DFT results

crystal  symmetry  case  theory  remark  result
Ge2 Hf1 Ni1  Pmmn  -  revPBE  -  density of electronic states g(E) within roughly 0.4 eV on either side of the Fermi level 0.418 states/eV per atom
Li1 Na1 O6 Ta2  R3  -  MACE-MPA-0 (machine-learned potential)  without LO-TO splitting  maximum zone-center phonon frequency (no LO-TO splitting) 917 cm⁻¹
ZrIr4Zn  F-43m  -  LDA  -  density of electronic states g(E) within roughly 0.2 eV on either side of the Fermi level 0.795 states/eV per atom
Ge1 Sn1  F-43m  P = 4.5 GPa  LDA  -  Fermi-level density of states 0.010 states/eV per atom
Cd1 Pb1 Sn1 Te3  Cm  ε_[100] = +4.5%, uniaxial  PBE  -  mean atomic volume 34 Å³/atom
Ba2BiNbO6  Fm-3m  -  PBE  -  lowest zone-center optical phonon frequency (negative if imaginary) -125.3 cm⁻¹
Hf1 Se2  -  two-dimensional crystal  rVV10  -  ionization potential (IP) 5.7 eV
P2 Rh1 Zn1  R3m  -  PET-OMat-S (machine-learned potential)  -  Hill-averaged shear modulus GH 5.16 GPa; aggregate Young's modulus Y (VRH) 15.19 GPa; c11 120.5 GPa; c12 112.4 GPa; c13 63.06 GPa; c33 101.6 GPa
Mo1 N2 Ru1  R-3m  P = 2 GPa  LDA  -  density of electronic states g(E) within roughly 0.2 eV on either side of the Fermi level 0.668 states/eV per atom; average vF 4.773 10⁵ m/s
211 MAX phase Ti2AlC  -  -  PBE  -  lowest zone-center optical phonon frequency (negative if imaginary) 95.52 cm⁻¹
Ge2 N4 Si1  Imma  +5.4% [001]/[100] shear strain  HSE06  -  calculated lowest direct bandgap 3.394 eV
In4ScAlN6  P3m1  at 10 GPa  PBEsol  -  mean atomic volume 14 Å³/atom